Simulation summary

crystal & symmetry & functional & result \\
\hline
CaRh$_{2}$Si$_{2}$ & I4/mmm, tetragonal & r2SCAN meta-GGA & computed band gap E$_{g}$ 0.00 eV \\
AcGdLa$_{2}$O$_{6}$ & Pm, monoclinic & r2SCAN meta-GGA & magnetization M 0.00 μB per atom \\